Simulation summary

high-pressure clinoenstatite (magnesium metasilicate) in C2/c | DFT-r2SCAN | photon energy at which the absorption coefficient reaches 10 μm⁻¹: 7.257 eV | reflectivity at 589 nm: 6.150 % | index of refraction at 589 nm: 1.659 | imaginary refractive index (589 nm): 0.000 | index of refraction at 193 nm: 1.887 | imaginary refractive index (193 nm): 0.043 [expt.: MgSiO3 (clinoenstatite): refractive index = 1.654 (at 589 nm, single value for biaxial crystal)]
α-tellurium dioxide in P41212, +3% (001) biaxial strain, out-of-plane dimension fixed | DFT-r2SCAN | photon energy at which the absorption coefficient reaches 10 μm⁻¹: 3.726 eV | reflectivity at 589 nm: 16.45 % | index of refraction at 589 nm: 2.365 | imaginary refractive index (589 nm): 0.000 | index of refraction at 193 nm: 1.786 | imaginary refractive index (193 nm): 1.357 [expt.: unstrained TeO2 (P41212): refractive index = 2.27 (at 633 nm)]
AgH2OCl in Pmma, +2% (001) biaxial strain, out-of-plane dimension fixed | DD-r²SCANH | photon energy at which the absorption coefficient reaches 10 μm⁻¹: 6.353 eV | reflectivity at 589 nm: 6.439 % | index of refraction at 589 nm: 1.680 | imaginary refractive index (589 nm): 0.000 | index of refraction at 193 nm: 2.086 | imaginary refractive index (193 nm): 0.171
ZnN6 in C2 | TPSSh | photon energy at which the absorption coefficient reaches 10 μm⁻¹: 4.889 eV | reflectivity at 589 nm: 10.33 % | index of refraction at 589 nm: 1.947 | imaginary refractive index (589 nm): 0.000 | index of refraction at 193 nm: 2.537 | imaginary refractive index (193 nm): 1.973
InAl5SbAs5 in P3m1, P = 4 GPa | DFT-PBEsol | photon energy at which the absorption coefficient reaches 10 μm⁻¹: 2.558 eV | reflectivity at 589 nm: 35.15 % | index of refraction at 589 nm: 3.905 | imaginary refractive index (589 nm): 0.166 | index of refraction at 193 nm: 1.128 | imaginary refractive index (193 nm): 2.589
2H beta-gallium selenide, +0.5% strain applied along the [0001] axis | B3LYP | photon energy at which the absorption coefficient reaches 10 μm⁻¹: 3.831 eV | reflectivity at 589 nm: 22.01 % | index of refraction at 589 nm: 2.768 | imaginary refractive index (589 nm): 0.001 | index of refraction at 193 nm: 2.007 | imaginary refractive index (193 nm): 2.111 [expt.: unstrained GaSe (phase not stated): refractive index = 2.94 (at 589 nm)]
Sr2SnO4 (strontium orthostannate) in P42/ncm, -0.5% strain applied along the [001] axis | DFT-HSE06 | photon energy at which the absorption coefficient reaches 10 μm⁻¹: 5.667 eV | reflectivity at 589 nm: 8.677 % | index of refraction at 589 nm: 1.835 | imaginary refractive index (589 nm): 0.000 | index of refraction at 193 nm: 2.175 | imaginary refractive index (193 nm): 0.232
Te2O3F2 in P-1 | HSE06+D3(BJ) | photon energy at which the absorption coefficient reaches 10 μm⁻¹: 4.970 eV | reflectivity at 589 nm: 11.71 % | index of refraction at 589 nm: 2.041 | imaginary refractive index (589 nm): 0.000 | index of refraction at 193 nm: 2.187 | imaginary refractive index (193 nm): 1.124
AlSCl in R3m | r²SCAN+rVV10 | photon energy at which the absorption coefficient reaches 10 μm⁻¹: 5.525 eV | reflectivity at 589 nm: 11.71 % | index of refraction at 589 nm: 2.040 | imaginary refractive index (589 nm): 0.000 | index of refraction at 193 nm: 3.150 | imaginary refractive index (193 nm): 1.187
Li3BiO4 in I-43m | DD-RSH-CAM | photon energy at which the absorption coefficient reaches 10 μm⁻¹: 4.392 eV | reflectivity at 589 nm: 10.09 % | index of refraction at 589 nm: 1.931 | imaginary refractive index (589 nm): 0.000 | index of refraction at 193 nm: 1.854 | imaginary refractive index (193 nm): 0.885
Be8CoIrAl2 in P-4m2, P = 1.5 GPa | DFT-HSE06 | photon energy at which the absorption coefficient reaches 10 μm⁻¹: 1.445 eV | reflectivity at 589 nm: 43.97 % | index of refraction at 589 nm: 4.593 | imaginary refractive index (589 nm): 1.227 | index of refraction at 193 nm: 2.366 | imaginary refractive index (193 nm): 2.526
HAlS2 in Pmn21 | GW (G0W0@r²SCAN) | photon energy at which the absorption coefficient reaches 10 μm⁻¹: 6.037 eV | index of refraction at 193 nm: 3.505 | imaginary refractive index (193 nm): 0.549
Y3GaO6 in Cmc21 | mBJ | photon energy at which the absorption coefficient reaches 10 μm⁻¹: 6.467 eV | reflectivity at 589 nm: 9.075 % | index of refraction at 589 nm: 1.862 | imaginary refractive index (589 nm): 0.000 | index of refraction at 193 nm: 2.435 | imaginary refractive index (193 nm): 0.133
PbCu3InS4 in Ama2 | DFT-PBEsol | photon energy at which the absorption coefficient reaches 10 μm⁻¹: 1.515 eV | reflectivity at 589 nm: 39.51 % | index of refraction at 589 nm: 3.776 | imaginary refractive index (589 nm): 1.470 | index of refraction at 193 nm: 1.713 | imaginary refractive index (193 nm): 2.160
Fr2NaLiSe2 in P-4m2, +1.5% uniaxial strain along [100] | DFT-HSE06 | photon energy at which the absorption coefficient reaches 10 μm⁻¹: 3.871 eV | reflectivity at 589 nm: 13.07 % | index of refraction at 589 nm: 2.133 | imaginary refractive index (589 nm): 0.000 | index of refraction at 193 nm: 1.700 | imaginary refractive index (193 nm): 1.499
Sc2O3 (scandium oxide) in P63mc, P = 12 GPa | DFT-PBEsol | photon energy at which the absorption coefficient reaches 10 μm⁻¹: 2.410 eV | reflectivity at 589 nm: 21.11 % | index of refraction at 589 nm: 2.676 | imaginary refractive index (589 nm): 0.231 | index of refraction at 193 nm: 2.740 | imaginary refractive index (193 nm): 1.571 [expt.: Sc2O3 (Ia-3) at ambient pressure: refractive index = 1.88 (at 550 nm)]